Computed values

Within r2SCAN, orthorhombic Si₂CN [Pnnm] is found to have a volume of 11 Å³/atom.

monoclinic Cs₃NiO₆ [C2/c] was studied in r2SCAN+U, where its volume equals 23 Å³/atom.